Calculated properties

r²SCAN-D4//PBE0-D3(BJ) run on gas-phase reaction Ga(iPr)3 + NH3 → Ga(iPr)2(NH2) + C3H8 (remark: not checked against measurements; the barrier from the reactants' complex may be much higher) finished: ΔH^‡ at 298 K for one step, referenced to isolated reactants = 41.9 kJ/mol